When a Ru dopant on a Ge site in ordered GeSe₀.₂₅S₀.₇₅ (P1̄) (ordered alloy, Wyckoff position 2i, coordinated by 3 S at an average distance of 2.44 Å) is calculated with HSE, the minimum Ru–S interatomic distance in charge state 0 is 2.36 Å, the off-center displacement of Ru (charge state 0) is 0.94 Å, the minimum Ru–S interatomic distance in charge state -1 is 2.36 Å, the off-center displacement of Ru (charge state -1) is 0.92 Å, the minimum Ru–S interatomic distance in charge state -2 is 2.36 Å and the off-center displacement of Ru (charge state -2) is 0.95 Å.